DFT results

4H-SiC, Ti_i migration, path: the lowest for long-range travel within one plane, charge +2
functional: r2SCAN
remark: the supercell may bias an open shell's anisotropy; not checked against measurements
energy barrier to migration with the cell volume changed hydrostatically by -1.5%: 3.121 eV
energy barrier to migration with the cell volume changed hydrostatically by +1.5%: 2.986 eV
migration energy at -2% biaxial strain in the (001) plane: 2.776 eV
migration energy at +2% biaxial strain in the (001) plane: 3.218 eV
minimum hopping barrier among orientations at ε = -1% under uniaxial stress σ ∥ [100]: 2.957 eV
minimum hopping barrier among orientations at ε = +1% under uniaxial stress σ ∥ [100]: 3.059 eV

ferroelectric orthorhombic HfO2, Pd_i migration, path: the lowest for long-range travel along one line, charge 0
functional: r2SCAN
remark: a rival form or path lies close; not checked against measurements
energy barrier to migration with the cell volume changed hydrostatically by -1.5%: 0.949 eV
energy barrier to migration with the cell volume changed hydrostatically by +1.5%: 0.810 eV
migration energy at -2% biaxial strain in the (001) plane: 1.234 eV
hopping barrier at ε = -1% under uniaxial stress σ ∥ [100]: 0.953 eV
hopping barrier at ε = +1% under uniaxial stress σ ∥ [100]: 0.791 eV